DFT results

formula, space group, system, functional, remark, result
Sr₂YFe₃O₈, P4/mmm, 300 K, r2SCAN+U, -, cubic forces at classical thermal displacements percent of harmonic 15; four phonon percent of heat carrying phonons scattering 10; tunnelling percent of conductivity 15
Sr₃Sb₂Te₂S₄, R-3m, -, r2SCAN+rVV10 and r2SCAN, -, electron Frohlich coupling 1.15; electron polaron binding 25 meV; electron polaron mass 0.28 m_e; hole Frohlich coupling 2.66; hole polaron binding 59 meV; hole polaron mass 2.4 m_e
CsS₃, P-1, n-type conduction, r2SCAN with spin–orbit coupling, -, Seebeck coefficient at 300 K (doping 1e+18 per cm³) -605 μV/K; Seebeck coefficient at 300 K (doping 1e+19 per cm³) -406 μV/K; Seebeck coefficient at 300 K (doping 1e+20 per cm³) -210 μV/K; Seebeck coefficient at 300 K (doping 1e+21 per cm³) -44 μV/K
Rb2S2, P-62m, at 300 K, r2SCAN+rVV10, -, cubic forces at classical thermal displacements percent of harmonic 29; four phonon percent of heat carrying phonons scattering 14; tunnelling percent of conductivity 14
Te₂SO₄F₆, P2₁2₁2₁, -, DFT (r2SCAN), -, strongest Raman line 523 cm-1; strongest Raman line percent of area 12; strongest Raman line efficiency 98 ×10⁻⁹ per cm per sr; total Raman efficiency 830 ×10⁻⁹ per cm per sr; mean electronic permittivity 2.67
Ca₃HfZr₂N₆, C2/m, -, HSE06 with spin–orbit coupling, -, "undoped conductivity over relaxation time (best conducting, 900 K) 0.0018 ×10¹⁸ per Ω m s; undoped conductivity over relaxation time (second, 900 K) 0.0018 ×10¹⁸ per Ω m s; undoped conductivity over relaxation time (third, 900 K) 0.0014 ×10¹⁸ per Ω m s"
AgGa₅Se₈, P-42m, 600 K, r2SCAN+rVV10, -, lattice thermal conductivity within one 100 nm grain (a) 1.4 W/(m K); lattice thermal conductivity within one 100 nm grain (b) 1.4 W/(m K); lattice thermal conductivity within one 100 nm grain (c) 0.33 W/(m K)
LaInSe₂, Amm2, -, r2SCAN with spin–orbit coupling, "The undoped crystal's own electrons and holes change the coefficient by 10 μV/K or more up to 10¹⁸ per cm³ at 300 K, up to 10¹⁹ at 600 K and up to 10²⁰ at 900 K, and the second set's often at heavier doping and lower temperature too. Those values hang on the gap, and on giving electrons and holes the same relaxation time. r2SCAN usually makes a gap too narrow. HSE06 gives these bands a gap of 0.32 eV", undoped carriers of each sign (300 K) 4.3e+17 per cm³; undoped carriers of each sign (600 K) 7.4e+18 per cm³; undoped carriers of each sign (900 K) 2.5e+19 per cm³
Ca₃Pd₄Ge₄, Immm, -, DFT (r2SCAN), -, "rms displacement at 298 K (Ge, a) 0.110 Å; rms displacement at 298 K (Ge, b) 0.092 Å; rms displacement at 298 K (Ge, c) 0.087 Å"
BaLa₂O₄, Pnma, O(1s) photoemission peak, hybrid DFT (HSE06), -, binding energy from the valence band top 525.77 eV
PtP₂S₆, C2, -, r2SCAN+rVV10, -, vibrational free energy (50 K) 52 meV/atom; vibrational free energy (100 K) 50 meV/atom; vibrational free energy (200 K) 37 meV/atom; vibrational free energy (298 K) 16 meV/atom; vibrational free energy (600 K) -88 meV/atom; vibrational free energy (1000 K) -283 meV/atom
BaSi₂O₂N₂, Cmc2₁, -, DFT (r2SCAN), -, electron Frohlich coupling 4.03; electron polaron binding 179 meV; hole Frohlich coupling 6.67; mean longitudinal polar phonon 41 meV